First-principles data

La2IrCu (P21/m) by r²SCAN => calculated band gap 0.00 eV
Ga7Li2 (Cm) by DD-r2SCANH with spin-orbit coupling => calculated band gap 0.31 eV
WNa6N4 (P4_2/nmc) by HSE06+D3 => calculated band gap 2.71 eV
WO3 (P2_1/c) by HSE06 => calculated band gap 3.21 eV; vs lab value: WO3 (phase not stated): band gap = 2.7 eV (indirect, approximate)
V2Si2O7 (Fd-3m) by HSE06 => calculated band gap 3.66 eV
NaGeSbTe3 (P3m1) by HSE06 => calculated band gap 1.15 eV
EuCuTeF (P4/nmm) by HSE06 => calculated band gap 2.24 eV
CdMg3S4 (Pmn2_1) by DD-r2SCANH with spin-orbit coupling => calculated band gap 4.89 eV
gamma′-GaSe (R-3m) by G0W0 with spin-orbit coupling => calculated band gap 2.00 eV; vs lab value: GaSe (phase not stated): band gap = 2.02 eV (298 K)
ScInB2O6 (R-3) by G0W0 with spin-orbit coupling => calculated band gap 6.82 eV
As2Te2Se (R-3m) by HSE06 => calculated band gap 0.75 eV; vs lab value: As2Te2Se (amorphous): optical gap = 1.2 eV (absorption gap extrapolated to 0 K)
CdCu2SiSe4 (Pc) by HSE06 => calculated band gap 1.69 eV
Au2La3N (Cmcm) by r2SCAN+rVV10 => calculated band gap 0.00 eV
rutile ZnF2 by HSE06 => calculated band gap 6.16 eV; vs lab value: band gap = 7.0 eV
AlGa2InO6 (Pna2_1) by an optimally tuned hybrid with spin-orbit coupling => calculated band gap 5.24 eV
Y4SrBaO8 (Pmc2_1) by DD-RSH-CAM with spin-orbit coupling => calculated band gap 6.34 eV